Computed values

single gas-phase pair of neutral Sr and Tl atoms, lowest-energy state found, with respect to the isolated atoms by scalar-relativistic r2SCAN (remark: not checked against measurements; lacks spin-orbit coupling, which matters here) => potential energy of interaction with the atoms 1.1 Å apart 178.8 eV, potential energy of interaction with the atoms 1.2 Å apart 119.3 eV, potential energy of interaction with the atoms 1.3 Å apart 81.16 eV, potential energy of interaction with the atoms 1.4 Å apart 56.03 eV, potential energy of interaction with the atoms 1.5 Å apart 39.13 eV, potential energy of interaction with the atoms 1.6 Å apart 27.46 eV
InGaZnO4 [P2/m], N_O-Sn_In complex, Ga and Zn ordered in rows, charge 0, on the O site with 1 Ga at 1.94 Å and 3 In at 2.21 to 2.23 Å and the In site with 6 O at 2.17 to 2.23 Å, atom: Sn with 1 N at 2.09 Å and 5 O at 2.11 to 2.17 Å, part of the defect by HSE06 ΔSCF on r2SCAN geometries (remark: such values missed their lab check, which had only other elements) => Sn 3d core-level shift with respect to Sn_Ga in the +1 charge state -1.04 eV
Ir_2 cluster on the clean GaN(10-10) surface, no chemical reaction with the support by GGA-PBEsol (remark: the same calculation in r2SCAN+rVV10 missed its lab check) => energy of the heaped or upright form less the flat-lying form 1.95 eV
pristine W(110), reaction Hf(NMe2)4 → C8H23HfN4* + H* (by C-H scission; Hf(NMe2)4 = tetrakis(dimethylamido)hafnium) at a full inhibitor layer of diethyl sulfide (bound by Et2S → C2H5S* + C2H5*; 2.7 per nm²), supercell area 1.48 nm², p_gas = 10 Pa by transition-state theory on optB88-vdW//r2SCAN+rVV10 (remark: not checked against measurements; the inhibitors move aside, over an unknown barrier; with estimated vibrations) => activation energy for reaction out of the adsorbed state from the Arrhenius equation at 250 °C 1.42 eV, common logarithm of the forward reaction rate coefficient (per second, from the adsorbed state) at 250 °C -5.1, base-10 logarithm of the reverse rate coefficient in s⁻¹ at 250 °C 6.0, log10 γ (γ = reaction probability per collision) at 250 °C -16.3